Computed values

## polar Pca2₁ Hf0.5Zr0.5O2 containing Ga on 6.25% of cation sites together with compensating O-site vacancies on 1.56% of O sites, clamped to the polar phase's (111) plane at +2% biaxial strain, in its own lowest orientation, one quasi-random Hf15Zr15Ga2O63 cell
LDA results
remark: not checked against measurements
relative energy with respect to the ferroelectric Pca2_1 film: 0.0 meV per formula unit

## C2H3⁺ + CH3 + 2e⁻ channel in electron ionization of gas-phase C3H6, parent molecule: propene
PBE0-D3(BJ)//ωB97X-D3(BJ) results
reaction threshold energy from thermochemistry at 0 K: 12.94 eV